Calculated properties

compound	symmetry	theory	result
K1 S2 Ti1	R-3m	r²SCAN	unscreened Drude plasma frequency ħω_p 1.49 eV; smallest principal value of unscreened ħω_p 0.02 eV; lowest plasmon frequency 1.35 eV; transparency window width above the plasmon energy 0.82 eV; absorptance averaged over the solar spectrum in the opaque limit 74 %; light transmittance τ$_v$ of a 10 nm layer 84 %
Ge2 K1 Pt5	Immm	r²SCAN	density of states at the Fermi energy 0.38 per eV per atom